Simulation summary

formula & space group & system & theory & remark & work function [eV] \\
\hline
tetragonal LaPd$_{2}$SbP & P4/nmm & (100) slab, 8.9 Å film & LDA & - & 4.37 \\
orthorhombic VNiGe & Pnma & (110) slab, 7.7 Å film & r2SCAN & - & 4.31 \\
Hf4NbC5 & I4/m & (100) surface, 10.8 Å film & HSE06 & doubtful & 3.64 \\
monoclinic Rh$_{5}$NiIn$_{6}$ & P2/m & (001) slab, 13.7 Å film & HSE06 & doubtful: the k-mesh, or the interpolation on it, may be too coarse & 4.59 \\